Ag2NiZn5 (I4/mmm, tetragonal), (100) slab, 8.0 Å slab / PBEsol / work function Φ 4.32 eV
MnS2, As replacing S in a sheet, substitution level 1/24 / TM / work function Φ 5.77 eV
Au2Ga2LaZn (P-3m1, trigonal), (11-20) slab, 4.4 Å slab / HSE06 / work function Φ 4.18 eV
theta-TaN (P-6m2), (11-20) surface, 8.8 Å film / LDA / work function Φ 4.67 eV; vs measured: TaN (phase not stated): work function = 4.3 eV (film, approximate, gate metal)
Ag5BiPd6 (Cmmm, orthorhombic), (010) slab, 12.5 Å slab / PBEsol / work function Φ 4.78 eV
MgSn4Te5 (R-3m, rhombohedral), (11-20) slab, 6.6 Å slab / PBEsol (remark: doubtful) / work function Φ 4.48 eV
Pd6Sb2Si (P-62m, hexagonal), (10-10) slab, 12.1 Å slab / r2SCAN+SOC / work function Φ 4.63 eV
Hf3ZrC2N2 (C2/m), (010) surface, 8.1 Å film / r2SCAN+SOC / work function Φ 3.08 eV
O6Ta2Ti (P4_2/mnm, tetragonal), (001) slab, 17.8 Å slab / r2SCAN / work function Φ 3.44 eV
Rb2PdPtO4 (Amm2), (010) surface, 7.3 Å film / r2SCAN / work function Φ 3.74 eV
HfInIr2 (I4/mmm, tetragonal), (100) slab, 6.4 Å slab / HSE06 / work function Φ 4.24 eV
MgNiSc (Cmcm, orthorhombic), (001) slab, 9.4 Å slab / mBEEF / work function Φ 3.50 eV
TaRhP (Pnma), (001) surface, 3.6 Å film / HISS / work function Φ 4.02 eV
Nb2Pd (Fmmm, orthorhombic), (100) slab, 5.4 Å slab / HSE06 / work function Φ 3.81 eV
Cu4RhZn5 (P4/mmm, tetragonal), (101) slab, 5.8 Å slab / PBEsol / work function Φ 4.30 eV
CaPt2Y (Fm-3m, cubic), (110) slab, 12.1 Å slab / optB88-vdW (remark: doubtful) / work function Φ 2.73 eV
AlAu4Y5 (P4/mmm, tetragonal), (110) slab, 7.5 Å slab / PBEsol / work function Φ 3.46 eV
CSb2Ta2 (R-3m, rhombohedral), two-dimensional (2D) nanosheet, layer count 1 / rVV10 (remark: doubtful) / work function Φ 4.46 eV
AuAsTe (P-1), (100) surface, 11.8 Å film / PBEsol / work function Φ 4.76 eV
Ca2HfIr3 (P6_3/mmc, hexagonal), (10-10) slab, 9.8 Å slab / r2SCAN / work function Φ 3.17 eV
MgLa2Co2 (Immm), (010) surface, 11.4 Å film / LDA / work function Φ 3.54 eV
HfNb2Si2Zr (I4mm, tetragonal), (100) slab, 7.6 Å slab / HSE06 / work function Φ 3.93 eV
MnS6Ta2 (C2/m, monoclinic), two-dimensional (2D) nanosheet, 2 ML / rVV10 / work function Φ 5.57 eV
SrNi2Si (Pmmn), (100) surface, 7.9 Å film / SG4 / work function Φ 3.18 eV